Calculated properties

DFT-PBEsol run on Ta8SiGe3 in P422 (remark: without LO-TO splitting) finished: ω_max(Γ) = 403 cm-1